{"formula": "triclinic Cs1 H6 I3", "sg": "P-1, No. 2", "xc": "r²SCAN+rVV10", "electrons per atom (filled shells, Cs 5p)": 6.0, "band centre from the valence band top (filled shells, Cs 5p) [eV]": -7.17, "electrons per atom (filled shells, H 1s)": 1.0, "band centre from the valence band top (filled shells, H 1s) [eV]": -4.79, "electrons per atom (filled shells, I 5p)": 5.3, "band centre from the valence band top (filled shells, I 5p) [eV]": -0.83}